Relaxed structures from a DFT study of these cases:
- an O vacancy with added 2 H near the interface of Si4O5N2 on Si(001)
- an O vacancy near the interface of Si4O5N2 on Si(001)

They can include metastable forms and reference structures, such as a clean host or a free molecule. Learned potentials proposed many of the starting structures, and made any amorphous part.

A periodic cell (H8N22O53Si154, charge +2), relaxed in HSE06:
237
Lattice="11.5491 0 0 0 11.5491 0 -0.5436 -0.5228 28.8671" pbc="T T T"
O 11.161 7.392 0.242
O 3.305 11.277 0.344
O 0.39 11.383 0.263
Si 10.309 11.484 0.511
Si 9.325 3.868 0.579
Si 4.953 11.268 0.607
Si 2.165 3.549 0.669
Si 5.179 3.32 0.872
Si 1.321 7.496 0.931
H 6.094 5.93 1.04
Si 1.83 11.332 1.097
Si 9.578 7.547 1.161
O 6.013 8.038 1.264
Si 9.573 1.817 1.84
Si 1.734 5.476 2.046
Si 5.628 9.486 2.036
Si 9.601 9.676 2.049
Si 5.483 1.455 2.124
Si 1.844 1.795 2.228
Si 5.658 5.15 2.234
Si 9.441 5.517 2.255
Si 1.699 9.364 2.302
Si 7.59 1.682 3.271
Si 11.371 1.845 3.432
Si 3.674 5.591 3.435
Si 7.585 9.566 3.373
Si 11.418 5.518 3.525
Si 3.734 9.34 3.491
Si 3.704 1.671 3.617
Si 7.53 5.506 3.589
Si 11.347 9.478 3.616
Si 11.377 -0.087 4.84
Si 7.575 3.54 4.831
Si 7.532 7.569 4.758
Si 7.574 11.414 4.797
Si 11.395 3.649 4.921
Si 3.724 3.667 4.855
Si 3.708 7.464 4.871
Si 11.365 7.485 4.861
Si 3.669 11.274 4.877
Si 5.648 3.642 6.207
Si 1.798 3.657 6.234
Si 1.756 7.499 6.205
Si 5.647 7.517 6.194
Si 9.428 7.499 6.191
Si 1.744 11.366 6.204
Si 5.632 11.352 6.165
Si 9.466 11.399 6.201
Si 9.46 3.622 6.25
Si 1.732 9.444 7.541
Si 9.457 9.451 7.539
Si 1.787 1.723 7.575
Si 5.609 1.707 7.552
Si 9.469 1.717 7.619
Si 1.768 5.591 7.589
Si 5.654 5.587 7.559
Si 9.434 5.585 7.575
Si 5.623 9.447 7.552
Si -0.133 1.716 8.943
Si 3.701 1.717 8.928
Si 7.518 1.713 8.933
Si 3.712 5.604 8.931
Si 11.377 5.596 8.94
Si 3.663 9.467 8.882
Si 7.54 9.461 8.918
Si 11.38 9.458 8.913
Si 7.536 5.598 8.961
Si -0.152 3.645 10.281
Si 3.697 3.645 10.266
Si 7.516 3.64 10.269
Si -0.158 7.558 10.279
Si 3.671 7.57 10.264
Si 7.534 7.555 10.287
Si -0.147 11.353 10.326
Si 3.672 11.352 10.296
Si 7.521 11.36 10.328
Si 1.781 3.631 11.639
Si 9.446 3.608 11.597
Si 5.604 3.659 11.636
Si 5.589 7.64 11.62
Si 9.471 7.586 11.627
Si 1.779 -0.197 11.706
Si 5.571 -0.184 11.678
Si 9.464 -0.175 11.678
Si 1.758 7.538 11.664
Si 9.487 5.585 12.825
Si 5.539 5.672 12.849
Si 5.567 1.74 13.026
Si 1.759 5.565 12.965
Si 1.753 1.737 13.069
Si 9.446 1.741 13.053
Si 1.811 9.438 13.094
Si 5.619 9.502 13.124
Si 9.452 9.476 13.075
Si 7.522 5.756 14.032
Si -0.215 5.426 14.246
Si 3.697 5.655 14.31
Si -0.185 1.701 14.442
Si 7.485 1.713 14.385
Si 3.679 1.8 14.446
Si -0.152 9.406 14.404
Si 3.717 9.443 14.539
Si 7.56 9.612 14.521
Si 7.331 3.851 15.289
Si -0.132 7.35 15.534
Si 7.529 7.526 15.582
Si -0.188 -0.243 15.808
Si 3.733 -0.111 15.825
Si -0.272 3.611 15.834
Si 3.61 3.797 15.752
Si 3.736 7.455 15.872
Si 7.612 -0.022 16.062
Si 9.06 3.858 16.762
Si 5.621 4.44 16.797
Si 9.476 7.069 16.782
Si 1.686 6.867 16.926
Si 1.742 0.195 17.017
H 1.726 1.696 17
Si 5.78 6.789 16.95
Si 1.694 4.371 17.056
Si 5.567 -0.041 17.331
N 9.276 5.423 17.441
Si 9.672 -0.036 17.47
O 8.287 2.752 17.779
O 1.385 7.816 18.242
O 5.342 10.123 18.242
O 6.03 3.948 18.344
N 5.637 1.346 18.443
N 9.73 7.643 18.42
O 10.235 1.125 18.519
O 6.274 6.986 18.512
O 9.453 10.246 18.46
Si 6.889 2.598 18.61
O 1.945 3.737 18.556
Si 9.667 6.024 18.969
Si 1.829 -0.031 19.353
Si 9.364 8.955 19.423
O 11.086 5.466 19.51
N 3.539 -0.084 19.636
O 3.396 8.684 19.599
Si 4.403 9.958 19.579
Si 1.79 8.382 19.691
Si 4.521 1.338 19.797
N 1.026 1.508 19.949
Si 7.112 7.095 19.891
Si 10.85 1.339 20.021
Si 1.896 3.063 20.028
N 7.78 8.691 20.036
N 1.165 10.005 20.033
O 7.393 2.322 20.115
N 8.456 5.964 20.159
N 3.461 2.552 20.564
O 1.321 7.128 20.706
Si 0.423 5.724 20.842
O 10.355 9.048 20.761
O 5.385 9.723 20.844
O 7.53 -0.287 20.866
O 10.581 0.013 20.894
O 10.124 2.509 20.893
O 1.302 4.318 20.988
H 6.129 6.878 20.959
Si 6.987 9.76 21.09
Si 7.02 1.208 21.25
Si -0.119 10.222 21.151
N 5.342 1.198 21.356
Si 8.99 5.666 21.747
H 2.882 0.574 22.113
Si 3.854 1.668 22.065
N 10.721 5.893 22.077
Si 9.228 2.69 22.248
O 8.619 4.18 22.245
O 7.969 1.685 22.471
O 7.277 9.267 22.632
O 0.537 10.439 22.642
O 8.106 6.686 22.656
Si 7.214 7.825 23.341
O 5.638 7.392 23.425
O 3.913 2.137 23.638
O 10.143 2.488 23.563
H 1.287 4.865 23.721
Si 10.917 6.201 23.75
O 10.722 7.783 24.111
Si 0.988 10.963 24.122
N 0.833 5.525 24.338
O 3.212 8.109 24.33
O 2.479 0.031 24.385
O 0.02 0.595 24.627
O 9.641 5.591 24.602
Si 4.7 7.604 24.709
Si 3.562 1.134 24.896
Si 10.478 1.728 24.93
H 7.226 4.234 24.887
N 7.795 7.816 24.983
N 0.84 9.535 25.066
Si 10.878 8.828 25.335
O 4.906 0.366 25.392
N 7.112 5.084 25.423
Si 8.393 6.218 25.409
Si 2.16 8.576 25.496
O 9.755 9.97 25.478
O 4.616 6.191 25.566
O 9.217 1.004 25.652
N 5.357 8.761 25.791
O 11.01 2.856 25.956
Si 1.352 5.629 25.967
Si 7.028 8.953 26.044
N 7.263 10.658 26.036
O 3.075 2.048 26.153
O 1.79 7.167 26.227
Si 8.894 -0.449 26.27
Si 5.69 5.25 26.301
O 2.483 4.564 26.423
O 2.905 9.566 26.521
Si 5.914 0.036 26.625
O 10.884 7.997 26.742
N 5.083 3.807 26.92
N 0.003 5.314 27.022
Si 3.378 3.367 27.058
N 8.863 6.301 27.076
Si 4.373 9.292 27.079
O 6.472 1.414 27.272
Si -0.395 3.653 27.336
Si 10.507 6.587 27.415
O 7.384 8.505 27.593
O 6.151 6.24 27.787
N 5.059 10.664 27.84
O 9.185 -0.491 27.868
Si 6.075 2.813 27.997
Si 7.724 7.014 28.109
O 4.15 8.056 28.091
O 0.729 2.876 28.184
O 9.884 3.647 28.303
O 7.426 3.517 28.535
H 1.498 7.134 28.523
N 3.18 3.09 28.778
H 3.766 5.8 28.79
Si 4.825 6.806 28.827

A periodic cell (H8N22O53Si154, charge +2), relaxed in HSE06:
237
Lattice="11.5491 0 0 0 11.5491 0 -0.5436 -0.5228 28.8671" pbc="T T T"
O 10.859 7.316 0.104
O 3.317 11.315 0.343
O 0.407 11.364 0.296
H 8.223 7.17 0.445
Si 9.292 3.811 0.534
Si 10.323 11.459 0.48
Si 4.956 11.264 0.627
Si 2.185 3.575 0.652
H 5.103 6.046 0.677
Si 4.518 7.538 0.685
Si 5.185 3.392 0.786
Si 2.221 7.554 1.044
Si 1.855 11.36 1.118
Si 9.76 7.492 1.271
Si 9.568 1.796 1.822
O 5.601 8.022 1.791
Si 9.579 9.673 2.005
Si 5.488 1.533 2.099
Si 1.775 5.499 2.051
Si 1.855 1.835 2.226
Si 5.514 5.242 2.183
Si 9.425 5.45 2.252
Si 5.562 9.63 2.282
Si 1.834 9.433 2.382
Si 7.584 1.728 3.255
Si 11.372 1.865 3.411
Si 7.624 9.641 3.414
Si 11.427 5.539 3.495
Si 3.625 5.588 3.529
Si 7.463 5.634 3.484
Si 3.714 1.732 3.62
Si 11.374 9.461 3.554
Si 3.716 9.551 3.732
Si 7.585 -0.056 4.821
Si 11.379 -0.083 4.799
Si 7.514 3.632 4.755
Si 11.365 7.501 4.846
Si 7.523 7.633 4.76
Si 3.724 3.68 4.919
Si 11.395 3.675 4.898
Si 3.71 7.527 4.903
Si 3.667 11.447 5.035
Si 9.484 -0.1 6.195
Si 5.659 3.681 6.23
Si 9.429 3.7 6.19
Si 1.746 7.535 6.213
Si 9.428 7.538 6.179
Si 5.649 7.56 6.214
Si 5.667 11.429 6.228
Si 1.695 -0.11 6.25
Si 1.771 3.689 6.254
Si 1.722 9.486 7.544
Si 9.454 9.495 7.528
Si 1.748 1.779 7.619
Si 5.637 1.769 7.601
Si 9.46 1.789 7.586
Si 1.757 5.629 7.598
Si 5.66 5.629 7.573
Si 9.43 5.628 7.566
Si 5.627 9.493 7.568
Si 3.694 1.756 8.933
Si 3.709 5.637 8.933
Si 11.366 5.634 8.944
Si 3.657 9.503 8.883
Si 7.547 9.497 8.924
Si 11.37 9.497 8.913
Si -0.169 1.784 8.96
Si 7.544 1.76 8.956
Si 7.543 5.634 8.969
Si -0.164 -0.152 10.32
Si 3.667 -0.163 10.295
Si 7.529 -0.155 10.334
Si -0.165 3.696 10.303
Si 3.693 3.68 10.271
Si 7.529 3.683 10.286
Si -0.166 7.596 10.279
Si 3.667 7.604 10.264
Si 7.539 7.59 10.292
Si 9.445 3.647 11.623
Si 1.778 3.663 11.643
Si 5.604 3.687 11.636
Si 9.471 7.616 11.636
Si 5.588 7.669 11.617
Si 1.77 -0.163 11.696
Si 5.57 -0.156 11.672
Si 9.464 -0.147 11.689
Si 1.753 7.568 11.661
Si 9.488 5.62 12.841
Si 5.539 5.699 12.846
Si 5.566 1.763 13.023
Si 1.758 5.594 12.964
Si 1.75 1.763 13.067
Si 9.447 1.767 13.062
Si 1.806 9.469 13.085
Si 5.618 9.529 13.119
Si 9.452 9.503 13.082
Si 7.518 5.78 14.034
Si -0.211 5.444 14.251
Si 3.696 5.676 14.305
Si -0.181 1.718 14.445
Si 7.481 1.728 14.384
Si 3.677 1.817 14.442
Si -0.15 9.426 14.404
Si 3.713 9.464 14.531
Si 7.557 9.634 14.52
Si 7.326 3.865 15.279
Si -0.126 7.368 15.53
Si 7.525 7.549 15.579
Si 3.609 3.815 15.743
Si -0.186 -0.227 15.808
Si 3.731 -0.095 15.82
Si -0.268 3.623 15.837
Si 3.734 7.472 15.864
Si 7.613 -0.006 16.063
Si 9.057 3.862 16.749
Si 5.62 4.451 16.79
Si 9.476 7.081 16.766
Si 5.776 6.802 16.939
Si 1.688 6.877 16.922
Si 1.743 0.197 17.021
H 1.726 1.697 17.012
Si 1.701 4.377 17.061
Si 5.567 -0.032 17.325
N 9.274 5.431 17.411
Si 9.673 -0.032 17.472
O 8.286 2.761 17.772
O 1.389 7.835 18.228
O 5.347 10.125 18.224
O 6.029 3.955 18.334
N 5.635 1.352 18.439
N 9.743 7.639 18.403
O 9.459 10.238 18.445
O 10.232 1.117 18.533
O 1.974 3.72 18.549
O 6.27 6.988 18.498
Si 6.887 2.605 18.605
Si 9.678 6.018 18.942
Si 1.835 -0.042 19.357
Si 9.372 8.946 19.408
O 11.105 5.454 19.459
N 3.547 -0.093 19.626
O 3.408 8.677 19.585
Si 4.414 9.952 19.566
Si 1.803 8.378 19.684
Si 4.525 1.33 19.799
N 1.034 1.496 19.946
Si 7.12 7.083 19.872
Si 10.86 1.322 20.032
Si 1.908 3.048 20.025
N 7.788 8.68 20.013
N 1.178 9.996 20.042
O 7.387 2.325 20.11
N 8.461 5.943 20.124
N 3.464 2.531 20.581
O 1.335 7.111 20.679
O 10.361 9.032 20.743
O 7.544 -0.292 20.833
Si 0.428 5.711 20.801
O 5.401 9.716 20.826
O 10.607 -0.002 20.914
O 10.132 2.492 20.899
H 6.135 6.861 20.936
O 1.306 4.308 20.966
Si 7.004 9.754 21.069
Si 7.026 1.196 21.237
Si -0.111 10.192 21.161
N 5.348 1.173 21.353
Si 8.992 5.646 21.715
N 10.724 5.877 22.018
H 2.882 0.525 22.1
Si 3.857 1.617 22.074
O 8.622 4.161 22.229
Si 9.234 2.67 22.253
O 7.969 1.669 22.462
O 8.081 6.663 22.602
O 7.311 9.263 22.605
O 0.524 10.349 22.664
Si 7.205 7.814 23.302
O 5.615 7.447 23.363
O 10.143 2.446 23.566
O 3.925 2.039 23.66
H 1.315 4.852 23.67
Si 10.935 6.18 23.69
O 10.752 7.765 24.031
Si 0.978 10.88 24.143
H 7.066 4.368 24.291
N 0.83 5.483 24.293
O 3.191 8.096 24.349
O 2.479 -0.074 24.379
O 9.658 5.551 24.501
O 0.013 0.529 24.615
Si 4.67 7.515 24.665
Si 3.547 1.031 24.91
Si 10.46 1.653 24.922
N 7.791 7.738 24.932
N 7.079 4.94 25.126
N 0.842 9.48 25.13
O 4.557 6.008 25.309
Si 8.349 6.079 25.273
Si 10.865 8.755 25.305
O 4.871 0.255 25.443
O 9.744 9.905 25.432
Si 2.155 8.498 25.549
O 9.18 0.92 25.605
N 5.343 8.586 25.843
Si 1.31 5.554 25.936
O 10.991 2.748 25.98
Si 7.021 8.832 26.031
O 2.999 1.936 26.148
Si 5.673 5.105 26.072
N 7.243 10.542 26.052
O 1.768 7.075 26.232
Si 8.877 11.016 26.237
O 2.439 4.473 26.362
Si 5.889 -0.099 26.66
N 5.064 3.65 26.742
O 10.8 7.88 26.667
O 2.919 9.355 26.678
N 8.791 6.106 26.949
Si 3.361 3.292 26.975
N -0.041 5.244 26.983
Si 4.411 9.076 27.181
O 6.429 1.278 27.334
Si -0.408 3.596 27.326
O 6.165 5.968 27.397
Si 10.4 6.485 27.364
O 7.404 8.339 27.567
Si 7.497 6.75 27.8
O 9.214 11.004 27.834
Si 6.057 2.761 27.888
N 5.082 10.499 27.891
O 0.714 2.849 28.205
O 4.322 7.842 28.232
O 9.879 3.591 28.306
O 7.416 3.432 28.462
H 1.232 7.237 28.524
N 3.18 3.113 28.721

A periodic cell (H8N22O53Si154, charge +1, net moment 1 μB), relaxed in HSE06:
237
Lattice="11.5491 0 0 0 11.5491 0 -0.5436 -0.5228 28.8671" pbc="T T T"
O 10.888 7.272 0.141
O 0.402 11.342 0.324
Si 4.344 7.438 0.391
O 3.329 11.27 0.372
Si 10.307 11.416 0.507
Si 9.273 3.83 0.563
Si 4.971 11.212 0.623
Si 5.154 3.2 0.69
Si 2.173 3.59 0.665
Si 9.463 7.451 0.993
Si 2.134 7.623 1.002
Si 1.854 11.35 1.137
H 5.631 4.583 1.377
O 5.455 7.67 1.712
Si 9.578 1.79 1.814
Si 1.8 5.549 2.038
Si 9.566 9.567 1.966
Si 5.484 1.464 2.14
Si 1.851 1.838 2.228
Si 9.402 5.523 2.225
Si 5.537 9.447 2.218
Si 5.615 5.987 2.412
Si 1.797 9.432 2.406
Si 7.596 1.72 3.255
Si 11.366 1.859 3.413
Si 7.61 9.553 3.367
Si 11.415 5.562 3.451
Si 11.326 9.454 3.545
Si 3.701 1.722 3.634
Si 3.624 5.615 3.568
Si 7.562 5.657 3.629
Si 3.713 9.48 3.705
Si 7.515 3.615 4.783
Si 11.368 7.5 4.842
Si 7.556 11.441 4.771
Si 11.366 11.452 4.789
Si 3.73 3.689 4.915
Si 11.393 3.697 4.867
Si 7.583 7.648 4.856
Si 3.683 7.516 4.966
Si 3.676 11.402 5.004
Si 1.766 3.686 6.233
Si 5.654 3.673 6.241
Si 9.441 3.689 6.188
Si 1.719 7.544 6.247
Si 5.655 7.555 6.237
Si 9.479 7.559 6.24
Si 1.696 11.416 6.226
Si 5.664 11.411 6.215
Si 9.462 11.429 6.17
Si 1.75 1.767 7.591
Si 5.632 1.752 7.594
Si 9.458 1.771 7.57
Si 1.754 5.617 7.599
Si 5.66 5.62 7.585
Si 9.438 5.616 7.575
Si 1.714 9.493 7.563
Si 5.628 9.49 7.58
Si 9.475 9.513 7.56
Si 3.688 1.746 8.923
Si -0.166 1.763 8.944
Si 7.543 1.753 8.946
Si 3.705 5.63 8.935
Si 3.656 9.502 8.89
Si 7.551 9.497 8.932
Si 11.378 9.511 8.945
Si 7.548 5.626 8.973
Si 11.37 5.62 8.952
Si 3.667 -0.164 10.299
Si 7.532 -0.154 10.336
Si -0.156 -0.145 10.341
Si -0.163 3.676 10.295
Si 3.693 3.669 10.266
Si 7.529 3.672 10.283
Si -0.163 7.59 10.282
Si 3.666 7.599 10.265
Si 7.541 7.585 10.293
Si 9.447 3.635 11.617
Si 1.779 3.652 11.639
Si 5.604 3.679 11.632
Si 9.473 7.61 11.636
Si 5.589 7.664 11.616
Si 1.778 -0.162 11.708
Si 5.572 -0.157 11.673
Si 9.465 -0.147 11.694
Si 1.754 7.563 11.664
Si 9.49 5.611 12.835
Si 5.54 5.693 12.841
Si 5.568 1.76 13.024
Si 1.76 5.586 12.961
Si 1.756 1.762 13.074
Si 9.448 1.765 13.066
Si 1.809 9.464 13.088
Si 5.62 9.525 13.117
Si 9.454 9.498 13.08
Si 7.52 5.774 14.029
Si -0.209 5.439 14.246
Si 3.7 5.671 14.303
Si -0.179 1.715 14.446
Si 7.483 1.726 14.385
Si 3.681 1.816 14.445
Si -0.148 9.423 14.403
Si 3.717 9.46 14.53
Si 7.56 9.63 14.517
Si 7.329 3.864 15.279
Si -0.124 7.363 15.526
Si 7.53 7.544 15.575
Si 3.614 3.813 15.745
Si -0.185 -0.23 15.808
Si 3.733 -0.099 15.818
Si -0.265 3.621 15.833
Si 3.738 7.468 15.863
Si 7.617 -0.01 16.059
Si 9.062 3.862 16.745
Si 5.624 4.449 16.79
Si 9.481 7.078 16.765
Si 5.783 6.798 16.937
Si 1.69 6.877 16.919
Si 1.745 0.195 17.018
H 1.73 1.695 17.007
Si 1.702 4.375 17.057
Si 5.571 -0.035 17.316
N 9.282 5.429 17.41
Si 9.676 -0.033 17.472
O 8.291 2.758 17.764
O 1.387 7.837 18.222
O 5.351 10.122 18.213
O 6.036 3.953 18.334
N 5.639 1.352 18.425
N 9.748 7.638 18.4
O 9.462 10.236 18.444
O 10.235 1.118 18.531
O 1.971 3.718 18.543
O 6.282 6.985 18.493
Si 6.894 2.601 18.598
Si 9.684 6.016 18.943
Si 1.837 -0.042 19.353
Si 9.374 8.944 19.408
O 11.113 5.456 19.458
N 3.551 -0.092 19.611
O 3.41 8.677 19.57
Si 4.417 9.951 19.554
Si 1.805 8.378 19.679
Si 4.53 1.331 19.786
N 1.036 1.496 19.942
Si 7.127 7.076 19.874
Si 10.862 1.322 20.032
Si 1.91 3.048 20.021
N 7.79 8.677 20.01
N 1.181 9.996 20.036
O 7.398 2.316 20.099
N 8.469 5.938 20.121
N 3.47 2.531 20.564
O 1.342 7.111 20.673
O 10.367 9.03 20.739
O 7.545 -0.297 20.825
Si 0.431 5.713 20.807
O 5.401 9.716 20.813
O 10.606 -0.007 20.903
O 10.14 2.489 20.903
H 6.13 6.853 20.924
O 1.311 4.308 20.962
Si 7.002 9.749 21.067
Si 7.034 1.193 21.23
Si -0.106 10.192 21.16
N 5.355 1.175 21.336
Si 8.997 5.649 21.72
N 10.731 5.884 22.02
H 2.892 0.525 22.081
Si 3.865 1.62 22.059
O 8.627 4.159 22.218
Si 9.241 2.671 22.261
O 7.976 1.667 22.454
O 8.073 6.678 22.57
O 7.294 9.262 22.598
O 0.534 10.362 22.654
Si 7.204 7.813 23.306
O 5.616 7.425 23.369
O 3.932 2.051 23.635
O 10.149 2.446 23.572
H 1.312 4.856 23.688
Si 10.929 6.182 23.703
O 10.751 7.765 24.05
Si 0.991 10.885 24.139
N 0.83 5.496 24.303
O 3.204 8.086 24.337
O 2.494 -0.064 24.357
H 7.021 4.409 24.354
O 9.632 5.551 24.468
O 0.035 0.543 24.609
Si 4.689 7.531 24.684
Si 3.567 1.038 24.888
Si 10.479 1.662 24.936
N 7.801 7.755 24.916
N 0.858 9.477 25.108
N 7.087 4.972 25.189
Si 8.362 6.106 25.305
Si 10.883 8.755 25.326
O 4.895 0.259 25.396
O 4.592 6.066 25.409
O 9.773 9.912 25.448
Si 2.171 8.499 25.535
O 9.211 0.92 25.619
N 5.354 8.651 25.812
O 11.013 2.762 25.985
Si 1.315 5.561 25.951
Si 7.039 8.839 26.028
N 7.27 10.553 26.022
O 3.036 1.948 26.123
Si 5.718 5.175 26.184
O 1.811 7.078 26.241
Si 8.897 11.018 26.253
O 2.444 4.472 26.358
Si 5.934 -0.066 26.61
O 2.928 9.405 26.631
O 10.866 7.898 26.694
N 5.075 3.694 26.774
N 8.829 6.171 26.937
Si 3.379 3.302 26.967
N -0.029 5.252 26.991
Si 4.427 9.175 27.137
O 6.534 1.322 27.19
Si -0.437 3.616 27.34
Si 10.425 6.507 27.402
O 6.248 6.013 27.498
O 7.406 8.379 27.549
O 9.221 11.001 27.849
Si 6.068 2.729 27.851
N 5.087 10.592 27.865
Si 7.601 6.804 27.951
O 0.653 2.865 28.256
O 9.81 3.6 28.269
O 4.362 8.043 28.277
O 7.358 3.416 28.545
H 1.058 7.338 28.522
N 3.15 3.044 28.698
H 4.091 5.566 28.745

A periodic cell (H8N22O53Si154, charge +1, net moment 1 μB), relaxed in HSE06:
237
Lattice="11.5491 0 0 0 11.5491 0 -0.5436 -0.5228 28.8671" pbc="T T T"
O 10.901 7.296 0.147
O 0.39 11.345 0.313
O 3.307 11.31 0.338
Si 4.387 7.456 0.388
Si 10.298 11.427 0.507
Si 2.205 3.591 0.647
Si 9.319 3.841 0.561
Si 4.947 11.307 0.587
Si 5.219 3.436 0.799
Si 9.469 7.457 0.994
Si 2.178 7.57 1.046
Si 1.842 11.356 1.119
O 5.621 7.974 1.52
Si 9.573 1.792 1.817
Si 9.57 9.573 1.965
Si 5.488 1.548 2.089
Si 1.784 5.503 2.058
H 5.935 7.237 2.107
Si 1.849 1.838 2.214
Si 9.394 5.515 2.222
Si 5.557 9.634 2.206
Si 5.561 5.102 2.384
Si 1.806 9.427 2.381
Si 7.591 1.702 3.254
Si 11.368 1.852 3.409
Si 7.619 9.576 3.372
Si 11.399 5.538 3.459
Si 11.338 9.442 3.533
Si 3.709 1.713 3.61
Si 3.615 5.528 3.568
Si 7.513 5.531 3.575
Si 3.722 9.474 3.681
Si 7.549 3.556 4.822
Si 11.366 7.483 4.827
Si 7.525 7.583 4.77
Si 7.568 11.438 4.789
Si 11.374 11.439 4.781
Si 11.389 3.674 4.88
Si 3.706 7.48 4.909
Si 3.696 3.637 4.953
Si 3.682 11.391 4.987
Si 5.652 3.645 6.238
Si 9.457 3.643 6.223
Si 1.736 7.512 6.208
Si 5.648 7.53 6.217
Si 9.439 7.512 6.177
Si 1.704 11.398 6.216
Si 5.663 11.398 6.212
Si 9.475 11.41 6.173
Si 1.745 3.647 6.266
Si 1.722 9.461 7.536
Si 9.456 9.467 7.523
Si 1.741 1.729 7.609
Si 5.631 1.732 7.599
Si 9.47 1.732 7.596
Si 1.754 5.602 7.592
Si 5.657 5.598 7.574
Si 9.432 5.597 7.563
Si 5.624 9.467 7.563
Si 3.687 1.726 8.927
Si 3.704 5.614 8.929
Si 11.366 5.61 8.941
Si 3.655 9.481 8.878
Si 7.547 9.475 8.917
Si 11.372 9.473 8.909
Si -0.163 1.728 8.967
Si 7.542 1.73 8.95
Si 7.543 5.611 8.964
Si 3.665 -0.187 10.294
Si 7.528 -0.179 10.332
Si -0.163 3.662 10.288
Si 3.69 3.655 10.262
Si 7.528 3.658 10.277
Si -0.165 7.573 10.275
Si 3.665 7.583 10.259
Si 7.538 7.569 10.286
Si -0.161 11.359 10.334
Si 1.777 3.642 11.635
Si 9.447 3.625 11.611
Si 5.603 3.668 11.627
Si 9.47 7.6 11.63
Si 5.587 7.652 11.611
Si 1.774 -0.187 11.702
Si 5.569 -0.174 11.67
Si 9.461 -0.169 11.69
Si 1.753 7.551 11.658
Si 9.488 5.601 12.83
Si 5.538 5.682 12.837
Si 5.566 1.748 13.018
Si 1.758 5.576 12.957
Si 1.75 1.747 13.063
Si 9.447 1.751 13.056
Si 1.808 9.449 13.088
Si 5.618 9.512 13.116
Si 9.45 9.484 13.081
Si 7.519 5.768 14.024
Si -0.212 5.434 14.243
Si 3.697 5.665 14.299
Si -0.182 1.709 14.439
Si 7.482 1.72 14.379
Si 3.677 1.808 14.436
Si -0.151 9.416 14.402
Si 3.715 9.452 14.531
Si 7.556 9.623 14.518
Si 7.328 3.859 15.275
Si -0.127 7.357 15.525
Si 7.527 7.537 15.572
Si 3.609 3.806 15.738
Si -0.186 -0.233 15.804
Si 3.732 -0.102 15.815
Si -0.27 3.617 15.829
Si 3.737 7.462 15.861
Si 7.614 -0.011 16.057
Si 9.059 3.863 16.745
Si 5.62 4.447 16.783
Si 9.478 7.077 16.765
Si 5.781 6.796 16.936
Si 1.688 6.875 16.918
Si 1.743 0.197 17.015
H 1.728 1.697 16.994
Si 1.698 4.375 17.052
Si 5.568 -0.031 17.317
N 9.278 5.429 17.414
Si 9.676 -0.028 17.467
O 8.285 2.759 17.762
O 1.389 7.839 18.219
O 5.345 10.127 18.215
O 6.029 3.956 18.327
N 5.636 1.355 18.428
N 9.745 7.644 18.398
O 9.465 10.243 18.442
O 10.233 1.13 18.52
O 1.965 3.723 18.54
O 6.281 6.987 18.491
Si 6.888 2.606 18.596
Si 9.679 6.023 18.945
Si 1.833 -0.033 19.35
Si 9.374 8.951 19.405
O 11.108 5.464 19.462
N 3.546 -0.084 19.615
O 3.406 8.686 19.573
Si 4.412 9.96 19.557
Si 1.8 8.386 19.676
Si 4.525 1.339 19.789
N 1.03 1.505 19.94
Si 7.124 7.09 19.874
Si 10.854 1.335 20.024
Si 1.905 3.057 20.02
N 7.787 8.691 20.005
N 1.175 10.005 20.029
O 7.391 2.333 20.099
N 8.467 5.954 20.126
N 3.465 2.543 20.562
O 1.339 7.121 20.672
O 10.366 9.041 20.739
O 7.539 -0.279 20.816
Si 0.428 5.724 20.808
O 5.4 9.727 20.814
O 10.591 0.003 20.886
O 10.134 2.502 20.898
H 6.128 6.87 20.926
O 1.308 4.318 20.96
Si 7.002 9.766 21.062
Si 7.029 1.209 21.23
Si -0.111 10.21 21.153
N 5.35 1.19 21.34
Si 8.997 5.67 21.726
N 10.732 5.901 22.025
H 2.893 0.544 22.091
Si 3.861 1.643 22.063
O 8.622 4.179 22.215
Si 9.235 2.691 22.256
O 7.972 1.682 22.452
O 8.079 6.702 22.578
O 7.304 9.288 22.595
O 0.537 10.413 22.64
Si 7.209 7.842 23.308
O 5.622 7.457 23.362
O 3.921 2.096 23.634
O 10.137 2.474 23.571
H 1.343 4.918 23.685
Si 10.933 6.209 23.706
O 10.736 7.791 24.051
Si 0.98 10.931 24.132
N 0.843 5.538 24.307
O 3.203 8.11 24.312
O 2.475 -0.001 24.369
H 7.042 4.434 24.359
O 9.639 5.575 24.473
O 0.012 0.574 24.612
Si 4.688 7.562 24.673
Si 3.557 1.095 24.899
Si 10.463 1.699 24.939
N 7.799 7.792 24.922
N 0.84 9.511 25.078
N 7.097 5.009 25.187
Si 8.371 6.142 25.306
Si 10.872 8.788 25.323
O 4.894 0.323 25.398
O 4.598 6.096 25.396
Si 2.165 8.549 25.5
O 9.758 9.942 25.453
O 9.197 0.959 25.631
N 5.346 8.683 25.804
O 10.995 2.804 25.982
Si 1.338 5.614 25.953
Si 7.028 8.881 26.032
N 7.254 10.602 26.033
O 3.043 2.01 26.139
Si 5.728 5.215 26.177
O 1.819 7.138 26.234
Si 8.885 11.052 26.257
O 2.475 4.537 26.373
O 2.919 9.512 26.546
Si 5.915 -0.015 26.624
O 10.874 7.934 26.695
N 5.094 3.741 26.79
N 8.844 6.205 26.938
Si 3.398 3.358 26.993
N -0.007 5.29 26.989
Si 4.388 9.223 27.102
O 6.453 1.359 27.29
Si -0.383 3.646 27.336
Si 10.441 6.539 27.404
O 6.257 6.066 27.484
O 7.407 8.419 27.552
N 5.067 10.617 27.848
Si 6.093 2.822 27.901
Si 7.614 6.843 27.946
O 9.209 11.028 27.853
O 0.759 2.882 28.179
O 4.2 8.071 28.198
O 9.93 3.617 28.348
O 7.466 3.458 28.458
H 1.145 7.247 28.54
N 3.208 3.124 28.734
H 4.252 5.595 28.813
